Calculated properties

We ran transition-state theory on optB88-vdW//r2SCAN+rVV10 on the reaction O-H* + HfI4 → O-HfI3* + HI at a full inhibitor layer of (dimethylamino)trimethylsilane (bound by SiMe3(NMe2) + H* → SiC3H9* + C2H7N; 2.5 per nm²), less one molecule per cell, on amorphous HfO2 surface bearing 6.7 OH groups per nm² (1.19 nm² cell, gas at 10 Pa) (remark: not checked against measurements; a higher saddle may lie on the way; a lower path may exist; from a constrained structure, not a true saddle; one patch of a glass that a learned potential made; the rate leaves out the wait in a deeper state, so may be far too fast; the top may be a constrained point on the way into the layer; with estimated vibrations) and found that its log10 of the net rate per site in s⁻¹, ignoring competing reactions (150 °C) is 3.4.
We ran transition-state theory on r2SCAN+rVV10 on the reaction [C6H4FN]H* + Ru(EtCp)2 → [C6H4FN]Ru(EtCp)* + EtCpH (Ru(EtCp)2 = bis(ethylcyclopentadienyl)ruthenium) at a full inhibitor layer of FC6H4NH2 (bound by FC6H4NH2 → C6H5NF* + ½ H2; 2.5 per nm²), less one molecule per cell, on clean Ru(0001) (1.57 nm² cell, gas at 10 Pa) (remark: not checked against measurements; with estimated vibrations) and found that its log10 of the net rate per site in s⁻¹, ignoring competing reactions (150 °C) is -21.0, its log10 of the net rate per site in s⁻¹, ignoring competing reactions (250 °C) is -17.3 and its log10 of the net rate per site in s⁻¹, ignoring competing reactions (350 °C) is -14.7.
When the reaction Mo(PhEt)2 → C16H19Mo* + H* (by C-H scission; Mo(PhEt)2 = bis(ethylbenzene)molybdenum) on clean C54-TiSi2(001) surface (1.57 nm² cell, gas at 10 Pa) is calculated with transition-state theory on optB88-vdW//r2SCAN+rVV10 (remark: r2SCAN+rVV10 missed its lab check on sticking probabilities; a higher saddle may lie on the way; a structure isn't fully relaxed; assumes that the H is carried off; crowded by its periodic images; the adsorbed molecule has a nearly broken bond; the slab has a lower form), the log10 of the net rate per site in s⁻¹, ignoring competing reactions (150 °C) is 4.2, the log10 of the net rate per site in s⁻¹, ignoring competing reactions (250 °C) is 4.1, the log10 of the net rate per site in s⁻¹, ignoring competing reactions (350 °C) is 4.1 and the log10 of the net rate per site in s⁻¹, ignoring competing reactions (450 °C) is 4.0.
When the reaction MoO2(acac)* + H2 → MoHO(OH)(acac)* on a-TiO2/O-MoO2(acac)* with 4.1 OH nm⁻², formed via O-H* + MoO2(acac)2 → O-MoO2(acac)* + Hacac (1.46 nm² cell, gas at 10 Pa) is calculated with transition-state theory on rev-vdW-DF2//r2SCAN+rVV10 (remark: not checked against measurements; one patch of a glass that a learned potential made; the precursor's own reaction is doubtful; the product can fall back, so it assumes a further step that takes 1 s; with estimated vibrations), the log10 of the net rate per site in s⁻¹, ignoring competing reactions (150 °C) is -21.5, the log10 of the net rate per site in s⁻¹, ignoring competing reactions (250 °C) is -19.5, the log10 of the net rate per site in s⁻¹, ignoring competing reactions (350 °C) is -18.1 and the log10 of the net rate per site in s⁻¹, ignoring competing reactions (450 °C) is -17.1.
We ran transition-state theory on HSE06-D3(BJ)//r2SCAN+rVV10 on the reaction [C4H9S]* + Ru(EtCp)2 → EtCp* + [C4H9S]Ru(EtCp) (Ru(EtCp)2 = bis(ethylcyclopentadienyl)ruthenium) at a full inhibitor layer of butanethiol (bound by BuSH + OH* → C4H9S* + H2O; 5.5 per nm²), less one molecule per cell, on hydroxylated wurtzite ZnO(0001), with 5.6 bridging OH per nm² (1.44 nm² cell, gas at 10 Pa) (remark: not checked against measurements; from a constrained structure, not a true saddle; the final products' energy is unknown; the polar slab has an unscreened field; with estimated vibrations) and found that its log10 of the net rate per site in s⁻¹, ignoring competing reactions (150 °C) is -61.1, its log10 of the net rate per site in s⁻¹, ignoring competing reactions (250 °C) is -49.7 and its log10 of the net rate per site in s⁻¹, ignoring competing reactions (350 °C) is -42.0.
When the reaction Ru(tmm)(CO)3 → Ru(CO)3* + tmm* (Ru(tmm)(CO)3 = tricarbonyl(trimethylenemethane)ruthenium) at a full inhibitor layer of octylphosphonic acid (bound by OctPO3H2 → PC8H18O3* + ½ H2; 5.4 per nm²), less one molecule per cell, on clean Cu(111) (1.48 nm² cell, gas at 10 Pa) is calculated with transition-state theory on rev-vdW-DF2//r2SCAN+rVV10 (remark: not checked against measurements; a surface atom is drawn up, over an unknown barrier; from a constrained structure, not a true saddle; its electronic state is in doubt; the final products' energy is unknown; the inhibitors move aside, over an unknown barrier; the reference layer relaxed to a lower form; with estimated vibrations), the log10 of the net rate per site in s⁻¹, ignoring competing reactions (150 °C) is -39.5, the log10 of the net rate per site in s⁻¹, ignoring competing reactions (250 °C) is -32.0 and the log10 of the net rate per site in s⁻¹, ignoring competing reactions (350 °C) is -26.9.
We ran transition-state theory on rev-vdW-DF2//r2SCAN+rVV10 on the reaction CoCp2 → C10H9Co* + H* (by C-H scission; CoCp2 = bis(cyclopentadienyl)cobalt) at a full inhibitor layer of butanethiol (bound by BuSH → C4H9S* + ½ H2; 6.1 per nm²), less one molecule per cell, on bare Co(0001) (1.47 nm² cell, gas at 10 Pa) (remark: not checked against measurements; a higher saddle may lie on the way; an unconfirmed saddle; assumes that the H is carried off; its electronic state is in doubt; with estimated vibrations) and found that its log10 of the net rate per site in s⁻¹, ignoring competing reactions (150 °C) is -11.4, its log10 of the net rate per site in s⁻¹, ignoring competing reactions (250 °C) is -9.5 and its log10 of the net rate per site in s⁻¹, ignoring competing reactions (350 °C) is -8.2.
When the reaction O-H* + Mo(PhEt)2 → O-Mo(PhEt)(PhEt·H)* (Mo(PhEt)2 = bis(ethylbenzene)molybdenum) on SiO2 (amorphous, dried, strained exposed Si, 1.4 free OH/nm²) (1.45 nm² cell, gas at 10 Pa) is calculated with transition-state theory on optB88-vdW//r2SCAN+rVV10 (remark: r2SCAN+rVV10 missed its lab check on sticking probabilities; a lower path may exist; one patch of a glass that a learned potential made; the product can fall back, so it assumes a further step that takes 1 s; the slab has a lower form; with estimated vibrations), the log10 of the net rate per site in s⁻¹, ignoring competing reactions (150 °C) is -5.6, the log10 of the net rate per site in s⁻¹, ignoring competing reactions (250 °C) is -6.6, the log10 of the net rate per site in s⁻¹, ignoring competing reactions (350 °C) is -7.8 and the log10 of the net rate per site in s⁻¹, ignoring competing reactions (450 °C) is -8.7.
We ran transition-state theory on rev-vdW-DF2//r2SCAN+rVV10 on the reaction Ru(chd)(CO)2* + H2 → Ru(chd)(CO)(H2)* + CO on hydroxylated monoclinic ZrO2(-111), with 4.5 bridging OH per nm², carrying the product of Ru(chd)(CO)3 → Ru(chd)(CO)2* + CO (1.33 nm² cell, gas at 10 Pa) (remark: not checked against measurements) and found that its log10 of the net rate per site in s⁻¹, ignoring competing reactions (150 °C) is -12.3, its log10 of the net rate per site in s⁻¹, ignoring competing reactions (250 °C) is -9.1, its log10 of the net rate per site in s⁻¹, ignoring competing reactions (350 °C) is -7.0 and its log10 of the net rate per site in s⁻¹, ignoring competing reactions (450 °C) is -5.4.
We ran transition-state theory on r2SCAN+rVV10 on the reaction Ru(chd)(CO)3 → Ru(chd)(CO)2* + CO* (Ru(chd)(CO)3 = tricarbonyl(1,3-cyclohexadiene)ruthenium) at a full inhibitor layer of ethanol (bound by EtOH → C2H5O* + ½ H2; 6.7 per nm²), less one molecule per cell, on bare TiN(100) slab (1.78 nm² cell, gas at 10 Pa) (remark: not checked against measurements; an unconfirmed saddle; the product can fall back, so it assumes a further step that takes 1 s; with estimated vibrations) and found that its log10 of the net rate per site in s⁻¹, ignoring competing reactions (150 °C) is -22.2, its log10 of the net rate per site in s⁻¹, ignoring competing reactions (250 °C) is -20.9 and its log10 of the net rate per site in s⁻¹, ignoring competing reactions (350 °C) is -20.0.
When the reaction HfCp2Me2 → Hf(C5H5)2Me* + Me* (HfCp2Me2 = bis(cyclopentadienyl)dimethylhafnium) on clean Mo(110) (1.12 nm² cell, gas at 10 Pa) is calculated with transition-state theory on rev-vdW-DF2//r2SCAN+rVV10 (remark: this method missed its lab check on sticking probabilities; a higher saddle may lie on the way; a lower path may exist; other bonds change too; the adsorbed molecule has a nearly broken bond; the product can fall back, so it assumes a further step that takes 1 s), the log10 of the net rate per site in s⁻¹, ignoring competing reactions (150 °C) is 2.4, the log10 of the net rate per site in s⁻¹, ignoring competing reactions (250 °C) is 1.9, the log10 of the net rate per site in s⁻¹, ignoring competing reactions (350 °C) is 1.3 and the log10 of the net rate per site in s⁻¹, ignoring competing reactions (450 °C) is -0.6.
When the reaction [C6H6N]* + Ru(tmm)(CO)3 → [C6H6N]Ru(tmm)(CO)2* + CO (Ru(tmm)(CO)3 = tricarbonyl(trimethylenemethane)ruthenium) at a full inhibitor layer of aniline (bound by aniline + OH* → C6H6N* + H2O; 4.3 per nm²), less one molecule per cell, on amorphous InGaZnO4 with 6.9 OH per nm² (1.16 nm² cell, gas at 10 Pa) is calculated with transition-state theory on HSE06-D3(BJ)//r2SCAN+rVV10 (remark: not checked against measurements; a higher saddle may lie on the way; a spectator ligand has slipped on or left its metal; one patch of a glass that a learned potential made; the slab has a lower form; with estimated vibrations), the log10 of the net rate per site in s⁻¹, ignoring competing reactions (150 °C) is -33.0, the log10 of the net rate per site in s⁻¹, ignoring competing reactions (250 °C) is -26.9 and the log10 of the net rate per site in s⁻¹, ignoring competing reactions (350 °C) is -22.7.